With r²SCAN, we obtain for the B–C complex (B_Si–C_Si) in β-Si3N4 in P63/m, hexagonal (charge state +1, Cs symmetry) (remark: further local modes may be missing) a mean separation of the defect's carbon atom from 3 neighbouring nitrogen atoms of 1.394 Å, a mean separation of the defect's boron atom from 4 neighbouring nitrogen atoms of 1.582 Å and a total spin moment m_spin of 2 μ_B.